Simulation summary

Si_2Ge≡Ge• dangling bond with added F, near the SiO2/relaxed Si0.5Ge0.5(001) interface, within Si0.5Ge0.5, 0.9 Å from interface no. 1
functional: r2SCAN
remark: one site in one model; one charge is only metastable; a lower structure may be missing; the passivant doesn't stay bonded at the defect; the defect moves or rebonds away from this site; the same calculation in HSE06 missed its lab check
(0/-1) charge transition level above the VBM of Si0.5Ge0.5: 1.21 eV
(0/-2) charge transition level above the VBM of Si0.5Ge0.5: 1.06 eV
(-1/-2) charge transition level above the VBM of Si0.5Ge0.5: 0.90 eV